DFT results

Task: estimate the PBE result for TaSi3C2Ge2 (P3m1).
Answer: volume 14.5 Å³/atom

Task: estimate the PET-OMat-S (machine-learned potential) result for MoSiC₂ (#156) (uniaxially strained by +3% along [0001]) (remark: without LO-TO splitting).
Answer: highest zone-center phonon 845 cm-1

Q: What does PBEsol give for AgLa₃ (#194)?
A: The calculated band gap is 0.00 eV.

Task: estimate the mBJ result for Sc₃Y₂N₅ (#12).
Answer: calculated smallest direct gap 1.595 eV